First-principles data

Y3RuO7 (C2221) by r²SCAN -> asymptotic Curie temperature -80 K
SrLaIr4 (F-43m) by r²SCAN -> ε1 at 633 nm -13, imaginary part of the dielectric function at 633 nm 32
Ni2FeSbO6 (R3) by r2SCAN+U -> principal component of the electric field gradient at the iron site 1.78 ×10²¹ V/m², iron electric field gradient (EFG) asymmetry parameter 0.00, principal component of the electric field gradient at the antimony site 1.99 ×10²¹ V/m², antimony electric field gradient (EFG) asymmetry parameter 0.00, magnitude of e²qQ/h at the Sb site 26.1 MHz, highest pure quadrupole resonance frequency of antimony 7.83 MHz
WCr5Ir6 (P2/m) by r²SCAN -> W 5d PDOS at EF (states/eV/W atom) 0.47, Cr 3d PDOS at EF (states/eV/Cr atom) 0.78, Ir 5d PDOS at EF (states/eV/Ir atom) 0.53
Sr2Pd2Al (C2/c) by r²SCAN -> E_f -0.69 eV/atom
Ga2SnTe4 (Cccm) by r2SCAN+rVV10 -> formation energy relative to the convex hull 43 meV/atom, cohesive energy per atom 3.11 eV/atom, density ρ 5.89 g cm⁻³, heat of formation with spin-orbit effects included -0.305 eV/atom
kambaldaite (NaNi4(CO3)3(OH)3·3H2O) by r2SCAN+U+rVV10 -> shear modulus G 38.5 GPa, tensile modulus 97.7 GPa, Poisson coefficient 0.27, density ρ 3.26 g cm⁻³, inverse volume compressibility 70.6 GPa, A^U 0.13 [lab value: density 3.193 g/cm³ (kambaldaite, calculated from measured cell, X-ray density)]
La3Pt (Cmcm) by r²SCAN -> maximum ρλ over the transport axes 19.6 ×10⁻¹⁶ Ω m², current spin polarisation P -7 %
Pb2Cu10O4(SeO3)4Cl7 (Cm) by r2SCAN+U+rVV10 -> opposite-spin valence band edge below the VBM 0.09 eV, fully spin-polarised energy range at the bottom of the conduction band 0.09 eV
C17H11N3O3 (P21) by r2SCAN+rVV10 -> electron effective mass mn* (density of states) 9.4 m_e, effective DOS Nc (T = 300 K) 7.3e+20 cm⁻³, gap to the next-higher conduction band 0.00 eV, effective hole mass 31 m_e, m*_DOS,h 13 m_e, NV (300 K) 1.2e+21 cm⁻³
ZrRuGa2 (P21/m) by r²SCAN -> unscreened Drude plasma energy 3.65 eV, smallest principal value of unscreened ħω_p 2.55 eV, lowest plasmon energy 17.81 eV, percentage of solar radiation absorbed by an opaque slab 45 %, T_vis of a 10 nm film 23 %, hyperbolic window width 0.00 eV
La2RuIr3As4 (P-4m2) by r²SCAN -> bulk modulus 162 GPa
Ga2Ti5N3 (R-3m) by r²SCAN -> unscreened plasma frequency 2.86 eV, root mean square (RMS) electron velocity on the Fermi surface 2.62 ×10⁵ m/s, ρ0 × λ 17.2 ×10⁻¹⁶ Ω m², smallest principal plasma frequency 2.56 eV, largest principal value of ωp 2.99 eV, best-axis ρλ 15.2 ×10⁻¹⁶ Ω m²
Li2BaP2O7 (C2/c) by r²SCAN -> formation energy relative to the convex hull 0.0 meV/atom, cohesive energy per atom 5.42 eV/atom, density ρ 3.62 g cm⁻³
CuPdF6 (P-1) by r²SCAN -> density ρ 4.95 g cm⁻³
Sc2Cr4Si5 (Ibam) by r²SCAN -> shear modulus G 111 GPa, tensile modulus 248 GPa, Poisson coefficient 0.11, density ρ 4.81 g cm⁻³, inverse volume compressibility 106 GPa, A^U 0.24